- triclinic C₁₄H₃₂MgN₁₀O₁₆ (P-1): r²SCAN+rVV10 shifted to the HSE06 gap RI (long-wavelength limit) 1.68, high-frequency dielectric constant 2.84, optical constant n at 589 nm 1.73, Δn (long-wavelength limit) 0.376, refractive-index anisotropy at 589 nm 0.450, Abbe value 19
- orthorhombic CuNdSSe₂Sr (Cmcm): r²SCAN shifted to the HSE06 gap RI (long-wavelength limit) 2.55, high-frequency dielectric constant 6.51, optical constant n at 589 nm 2.77, Δn (long-wavelength limit) 0.075, refractive-index anisotropy at 589 nm 0.078, direct optical absorption onset E_onset at 1 μm⁻¹ 2.47 eV
- monoclinic BaGa₂O₆Ti (C2/c): r²SCAN shifted to the HSE06 gap RI (long-wavelength limit) 1.81, high-frequency dielectric constant 3.27, optical constant n at 589 nm 1.84, Δn (long-wavelength limit) 0.097, refractive-index anisotropy at 589 nm 0.103, Abbe value 37
- HfGe(BO3)2 (R-3): r²SCAN shifted to the HSE06 gap RI (long-wavelength limit) 1.99, high-frequency dielectric constant 3.97, optical constant n at 589 nm 2.04, Δn (long-wavelength limit) 0.066, refractive-index anisotropy at 589 nm 0.070, Abbe value 30
- tetragonal Cr₂NaO₈Y (I-4m2): r²SCAN shifted to the HSE06 gap RI (long-wavelength limit) 2.10, high-frequency dielectric constant 4.39, optical constant n at 589 nm 2.19, Δn (long-wavelength limit) 0.120, refractive-index anisotropy at 589 nm 0.128, Abbe value 16
- triclinic C₂₄H₁₉NO₅S (P1): r²SCAN+rVV10 shifted to the HSE06 gap RI (long-wavelength limit) 1.83, high-frequency dielectric constant 3.36, optical constant n at 589 nm 1.90, Δn (long-wavelength limit) 0.365, refractive-index anisotropy at 589 nm 0.434, Abbe value 17
- orthorhombic H₄LiN₂Rb (Pnma): r²SCAN+rVV10 shifted to the HSE06 gap RI (long-wavelength limit) 1.65, high-frequency dielectric constant 2.73, optical constant n at 589 nm 1.67, Δn (long-wavelength limit) 0.018, refractive-index anisotropy at 589 nm 0.022, Abbe value 39
- monoclinic IrK₃O₆Rb₂ (C2/m): r²SCAN shifted to the HSE06 gap RI (long-wavelength limit) 2.43, high-frequency dielectric constant 5.92, optical constant n at 589 nm 2.14, Δn (long-wavelength limit) 0.483, refractive-index anisotropy at 589 nm 0.834, direct optical absorption onset E_onset at 1 μm⁻¹ 1.37 eV